Computed values

Task: estimate the DFT (PBEsol) result for the (0001) surface of TaGe2 (space group P6222) (11.2 Å film).
Answer: work function φ 4.39 eV

Task: estimate the PBE+D3(BJ) result for a two-dimensional structure of ordered In0.5Ga0.5O (space group P3m1, no. 156) (2-layer) (remark: doubtful).
Answer: work function φ 4.50 eV

Q: What does DFT (PBE) give for a (110)-oriented rock-salt TiN surface (thickness t = 10.4 Å)?
A: The work function φ is 3.12 eV.
In the lab, TiN (Fm-3m) shows a work function of 3.74 eV (approximate value).

Task: estimate the DFT (PBEsol) result for a (001)-oriented Ni1 W2 surface (space group I4/mmm, no. 139) (thickness t = 8.3 Å).
Answer: work function φ 4.03 eV

Q: What does DFT-LDA give for a (11-20)-oriented Ag1 Hg2 In1 Y4 surface (space group R-3m, no. 166) (thickness t = 10.3 Å)?
A: The work function φ is 3.17 eV.

Q: What does DFT-LDA give for a (010)-oriented B2 Fe1 Ni1 surface (space group Amm2, no. 38) (thickness t = 7.0 Å)?
A: The work function φ is 5.13 eV.

Q: What does DFT (PBEsol) give for a (110)-oriented full-Heusler TiRu2Al surface (thickness t = 8.5 Å)?
A: The work function φ is 4.70 eV.

Q: What does DFT-LDA give for a sheet of TiSTe (space group P3m1) (2 layers) (remark: doubtful)?
A: The work function φ is 5.42 eV.

Task: estimate the DFT (PBEsol) result for a (001)-oriented B19 MoIr surface (thickness t = 9.6 Å).
Answer: work function φ 5.16 eV

Q: What does DFT (PBEsol) give for a (10-10)-oriented Pd1 Te2 surface (space group P-3m1, no. 164) (thickness t = 10.5 Å)?
A: The work function φ is 4.88 eV.

Q: What does RPBE give for the (110) surface of CoCu2 (space group I4/mmm) (8.7 Å film)?
A: The work function φ is 4.36 eV.

Task: estimate the DFT (PBE) result for the (001) surface of ZrRuP (space group Pnma) (7.3 Å film).
Answer: work function φ 2.95 eV